DFT results

Formula  Symmetry  System  Method  Remark  Result
cobalt nickel silicide (CoNiSi$_4$)  P4/mmm, tetragonal  -  PBEsol  -  a 3.774 Å; lattice constant c 5.364 Å; crystal density 4.998 g/cm3; mean distance to the closest neighbouring atom 2.307 Å; average distance d$_{avg}$ from Ni to the 8 nearest atoms 2.328 Å
TaNbGa6  P4/mmm  Zn substituting for Ga (next to 8 Ga and 4 Ta), 1 in 24  r2SCAN  -  a 3.787 Å; lattice constant c 8.686 Å; average distance from the impurity site to the 12 nearest atoms 2.799 Å; volumetric strain based on volume per atom -0.195 %
SnSi2Ge3  P3m1  -  rev-vdW-DF2  doubtful: it includes the strain energy of another functional's geometry  E$_f$ 0.1 eV/atom
ordered GaP$_{0.8}$Sb$_{0.1}$As$_{0.1}$  Pm, monoclinic  -  SCAN  doubtful: it includes the strain energy of another functional's geometry  E$_f$ -0.4 eV/atom
B2 RuAl  Pm-3m  (110) surface, 6.3 Å film  PBE  -  vacuum work function 4.8 eV
W4Se5Te3  Pm  -  rVV10  -  a 5.940 Å; lattice constant b 3.442 Å; lattice constant c 13.74 Å
ordered W$_{0.5}$Mo$_{0.5}$O$_3$  P4mm, tetragonal  substitutional Nb impurity at the W site, 1 out of 4  LDA  -  substitutional energy 0.1 eV
ordered MgSe$_{0.25}$S$_{0.25}$Te$_{0.5}$  Pm, monoclinic  -  PET-MAD-S 1.6 (machine-learned potential)  -  atomic volume 29 Å3/atom